1. aminated monoclinic HfO2(001) (bridging NH2: 3.8 nm⁻², bridging OH: 3.8 nm⁻²), intact adsorbed EtSH, adsorbate coverage of 0.95 per nm²: r2SCAN on r2SCAN+rVV10 geometries (remark: the surface is metastable, as it has a lower form) shift of the vacuum level by the adsorbate (relative to the adsorbate-free surface) -0.59 eV